DFT results

At the DFT-r2SCAN level, orthorhombic Zr4InBi (space group Cmmm) ((100) plane strained biaxially by +1%) shows an average volume per atom of 23 A^3/atom.
At the DFT-PBEsol level, Mo2Al3 (space group I4/mmm) (at 1.5 GPa) shows an optical reflectance for 589 nm light of 56.21 %, a real refractive index (589 nm) of 2.998, an Im(ñ) at 589 nm of 3.376, a real refractive index (193 nm) of 1.807 and an Im(ñ) at 193 nm of 3.050.
According to DFT-HSE06, orthorhombic Ta3ZnN (space group Cmcm) (under an applied pressure of 2 GPa) has a near-Fermi-level density of states (DOS, window half-width ≈ 0.2 eV) of 0.276 states/eV per atom.
According to DFT-r2SCAN, trigonal SrRuTeO6 (space group P312) ((0001) plane strained biaxially by -2.25%) has a maximum local spin moment of 1.281 μ_B, a strain-induced change in total energy of 13.40 meV per atom and a ⟨σ_∥⟩ (tension positive) of -6.789 GPa.
According to HSE06+D3, α-CF4 (under an applied pressure of 4 GPa) has a maximum distance from C to its first-shell neighbors of 1.322 Å and a (V − V_0)/V_0 of -21.83 %.
According to DFT-PBEsol, Chevrel-phase UMo6S8 ((10-10) plane strained biaxially by +1%) has an average volume per atom of 17 A^3/atom.
According to DFT-PBEsol, rhombohedral LaGaO3 has a formation enthalpy of -2.8 eV atom⁻¹.
At the DFT-r2SCAN level, hexagonal RhPdAs (space group P-62m) ([0001] axis strained by +2%, remaining dimensions unchanged) shows an average distance from each atom to its closest neighbor of 2.471 Å, a shortest As–neighbor distance in the first coordination shell of 2.405 Å and a maximum distance from As to its first-shell neighbors of 2.741 Å.
According to HSEsol, monoclinic SrCuMnGe2 (space group C2) (remark: not the ground state) has a calculated electronic band gap of 0.0 eV.
According to DFT-r2SCAN, TiVMo2O6 (space group R3) (-1% uniaxial strain along [0001]) (remark: doubtful) has a spin polarization near the Fermi level of -18.32 %, a maximum local spin moment of 1.435 μ_B and a strain-induced change in total energy of -2.815 meV per atom.
At the r²SCAN-L level, hexagonal Nb2VC (space group P63/mmc) shows an average volume per atom of 14 A^3/atom.
At the DFT (LDA) level, Ag2BrI (space group P4/mmm) shows a K_0 of 59 GPa.
At the DFT-r2SCAN level, orthorhombic BaAu2VSe4 (space group I222) (opposite spins on successive (110) layers) shows a net spin moment of 0.0 μB per atom.
At the revPBE0 level, triclinic K2Sn4SeS7 (space group P1) ((010) plane strained biaxially by +3%) shows a calculated smallest direct gap of 3.557 eV.
At the SevenNet-l3i5+D3(BJ) (machine-learned potential) level, CeOI2 (space group R3m) (remark: without LO-TO splitting) shows a maximum zone-center phonon frequency (no LO-TO splitting) of 292 1/cm.
According to TASK, Ba3HfMn2O9 (space group P3m1) (remark: doubtful) has an electron band mass of 0.67 mₑ.
At the DFT-r2SCAN level, BaSrIrO4 (space group I4mm) shows a spin polarization near the Fermi level of -41.82 %, a maximum local spin moment of 0.622 μ_B and an E − E(Cmcm ordering) of -11.64 meV per atom.
At the DFT (LDA) level, tetragonal CsGeN (space group P4/nmm) shows a directional harmonic mean hole mass ⟨1/m_h*⟩⁻¹ of 2.457 mₑ.
At the HSE06+D3(BJ) level, tetragonal NpOI (space group P4/nmm) shows a net spin moment of 1.3 μB per atom.
At the PET-MAD-S 1.6 (machine-learned potential) level, CaSiCl6 (space group R-3) shows an average volume per atom of 24 A^3/atom.
At the PET-OMat-S (machine-learned potential) level, orthorhombic SrCaNi2Al6 (space group Amm2) shows a Hill shear modulus of 32.06 GPa, a modulus of elasticity (Hill average) of 83.37 GPa, a Poisson's ratio from the Hill-averaged bulk and shear moduli of 0.300, an aggregate compressional wave velocity V_P of 5.658 km/s, a shear sound speed (polycrystalline) of 3.022 km/s and a θ_D from the mean sound velocity of 375.0 K.
At the DFT-r2SCAN level, In2Al4As3P3 (space group P3m1) shows a directional harmonic mean hole mass ⟨1/m_h*⟩⁻¹ of 0.296 mₑ.
At the DFT-PBEsol level, SrGaSiH (space group P3m1) (+1.2% biaxial strain in the (10-10) plane) shows a minimum optical phonon frequency ω_min at the Γ point (imaginary modes negative) of 124.9 1/cm.
In experiments on CaMoO4 (I41/a), the static permittivity is 10.79. At the DFT-PBEsol level, scheelite-type CaMoO4 shows a total (electronic + ionic) dielectric constant of 12.
At the r²SCAN+rVV10 level, monoclinic KHCl2 (space group P21/m) shows a cell length a of 4.589 Å, a unit cell dimension b of 4.309 Å, a c-axis length of 10.11 Å, a mass density of 1.860 g cm⁻³, an average distance from each atom to its closest neighbor of 1.911 Å and a β (conventional cell) of 97.73 °.
According to DFT-HSE06, monoclinic Ca2NbN3 (space group C2/c) ((010) plane strained biaxially by -2%) has a calculated electronic band gap of 3.2 eV.
At the DFT-PBEsol level, cubic Lu2Ni2O7 (space group Fd-3m) shows a calculated electronic band gap of 0.4 eV.
According to EAM (force field), rhombohedral W2PtAl3 (space group R-3m) (remark: doubtful: it relaxed to a cell whose proportions differ from the given one's by over 8%; without LO-TO splitting) has a maximum zone-center phonon frequency (no LO-TO splitting) of 451 1/cm.
At the SevenNet-l3i5 (machine-learned potential) level, cubic Nb6NiCu (space group Pm-3) shows a formation enthalpy of 0.0 eV atom⁻¹.
According to vdW-DF2, cubic Mo3Au (space group Pm-3n) has a formation enthalpy of 0.2 eV atom⁻¹.
According to v2-sregTM, rhombohedral Sc4AgGa2In (space group R-3m) has a calculated electronic band gap of 0.0 eV.
At the SG4 level, orthorhombic NiAgCu6 (space group Pmm2) (under biaxial strain of +2% in the (010) plane, other dimensions fixed) shows a calculated electronic band gap of 0.0 eV.